According to r2SCAN meta-GGA, Ni4Co4Ga3O16 in P-4m2 has a V/N of 9.8 Å³/atom.

At the r2SCAN meta-GGA level, ErScNi in Pmc21 shows a shear elastic modulus of 23 GPa and a modulus of elasticity of 63 GPa.

At the r2SCAN+rVV10 level, Sc2TeSe2 in R-3m shows a net magnetic moment μ of 0.00 μ_B/atom.

At the r2SCAN meta-GGA level, Ti8SnSi15O48 in P1 shows a V/N of 11.8 Å³/atom.